DFT results

Q: What does PBEsol give for Ba1 H1 Sb1 (space group P1) (-1.5% biaxial strain in the (010) plane)?
A: The average volume per atom is 27.2 Å³/atom.